First-principles data

Formula, Symmetry, System, Method, Result
cubic perovskite KBiO3, -, -, PW91, density of states within about 0.2 eV of the Fermi level 0.426 states/eV per atom
MoSi2-type OsAl2, -, ε_biax = +1.6% in the (001) plane, GW (G0W0 from PBE), theoretical smallest direct gap 1.633 eV
Ge3ZrTi2O9, #123, -, DFT-r2SCAN, density 4.914 g/cm³; mean distance to the nearest neighbour 2.085 Å; lattice constant a 3.969 Å; lattice constant c 11.77 Å; mean distance from the Ge site to its 12 nearest neighbours 2.799 Å
Li2Ba3Ni2Sn8, #12, -, DFT-PBE, formation energy -0.49 eV per atom
LuSbAs, #5, uniaxial strain ε = -3% along [010], PET-OMat-S (machine-learned potential), volume 23.7 Å³ per atom
HfNbFe4, #216, -, SevenNet-0 (machine-learned potential), longitudinal speed of sound in a polycrystal 4.688 km/s; transverse speed of sound in a polycrystal 2.273 km/s; elastic Debye temperature 317.0 K
CoNi3, Cmmm, -, MEAM (force field), bulk modulus 204 GPa
V2TaTiC4, #13, ε_biax = +0.75% in the (100) plane, DFT-PBE, theoretical band gap 0.00 eV
HFeO2, Pmn21, -, DFT (LDA), net magnetic moment 0.25 μB per atom
HfNbGe2O8, #119, -, DFT-PBE, volume 11.9 Å³ per atom
B4AlP4As, Imm2, -, MACE-MPA-0 (machine-learned potential), bulk modulus 114 GPa
MnNiP, #189, +1.6% biaxial (0001) strain at constant perpendicular cell length, DFT-PBE, net magnetic moment 0.81 μB per atom